Calculations on O on N's site next to a vacancy of B in h-BN (space group P63/mmc) (at the measured lattice, charge 0, spin 1, about C2v symmetry, nucleus: B with 3 N at 1.40 to 1.46 Å, 1.4 Å from the atom with the most spin, mean of 2 alike) with HSE06 (remark: in a test radical the isotropic part was over 25% off the all-electron value) yield an isotropic component of the boron-11 hyperfine interaction of -6.36 MHz and a ¹¹B anisotropic hyperfine constant b (A∥ = a + 2b) of 3.60 MHz.